formula; symmetry; case; method; remark; result
NbSi₂; P6₂22, No. 180; diffusion of interstitial oxygen, along the fastest axis, which lies in the (001) plane, O₂ pressure of 1 bar, dilute-solution approximation, ignoring compound phases; r2SCAN+rVV10 + harmonic transition-state theory on rescaled r2SCAN geometries and vibrations; "not checked against measurements; reaching this path from the most stable site may cost more"; log₁₀[Φ/(atoms m⁻¹ s⁻¹)] at 800 °C 16.9
transition state for diffusion of O into the Si/Ti-terminated C54-TiSi2(131) surface; -; axes a < b < c, 1.4 O atoms/nm², between its most stable site up to 2.15 Å deep and that 2.15 to 4.3 Å deep; rev-vdW-DF2; -; "height of O relative to the top atomic plane of the clean surface -1.95 Å; O–Si nearest-neighbour distance 1.78 Å; O–Ti nearest-neighbour distance 1.98 Å; q_Bader(O) -1.54 e"
InGaZnO₄ with an amorphous structure; -; "O atom (neighbours Ga at 1.85 Å (which has 3 O), Zn at 1.87 Å (4 O), In at 2.05 Å (5 O); 3.52 Å from the defect) at an O vacancy holding one H (charge -1; as H on metal; the missing O was bonded to 1 In, 2 Ga and 1 Zn; nearest metals Zn at 1.9 Å, Ga at 1.9 Å, In at 2.5 Å, Ga at 2.9 Å and Ga at 3.1 Å)"; LAK ΔSCF on r2SCAN geometries; "not checked against measurements; a learned potential made the glass; it may ionize in a larger cell; metals trap two of the electrons, and in HSE06 such forms are almost never as stable as charge +1; includes a lasting rearrangement of the glass; without the cell's charged background, about 0.2 eV higher per unit of positive charge"; O 1s BE shift vs. mean O BE of the defect-free film -0.56 eV
Zn diffusion along the coincidence interface of Cu(111) with Ti(0001); -; matched at 4:3 surface cells, rotated by 30°, Ti strained by -0.6% and -0.6%; r²SCAN; "this method missed its lab check; an idealized interface"; E_segr vs the solute in its ground-state site in bulk Cu (<0 = bound) -0.01 eV
alpha-GeSe; -; point defect Bi_Se; HSE06; "a charge may not be stable; a further charge may be stable; not checked against measurements"; most positive thermodynamically stable charge state 1 e
gaseous CH3Si(CH3)2GeH3; -; -; ωB97X-D3(BJ); -; magnitude of the dipole moment 1.54 D
pristine tungsten (110) substrate; -; "surface W atom (bonded to 10 W, and to Ti of the adsorbate; level with the adsorbate-free surface's top heavy atom) beside the adsorbed product of the step TiCl4 → TiCl3* + Cl*, surface coverage 0.88 nm⁻²"; PBEsol ΔSCF on r2SCAN+rVV10 geometries; "its lab check passed, but had no case like this; the product may have lower forms"; "W 4f7/2 binding energy (referenced to the Fermi level, calibrated to one measured line) 30.97 eV; W 4f7/2 CLS relative to the substrate component -0.42 eV"
reaction H2* + Cl* → HCl* + H* on Ni-terminated δ-Ni2Si(100) (axes b < a < c) precovered with 5.7 Cl per nm²; -; surface cell area 1.05 nm²; RPBE//rev-vdW-DF2; the clean surface's value is doubtful; E_TS(covered) − E_TS(clean), both relative to the gas phase 0.51 eV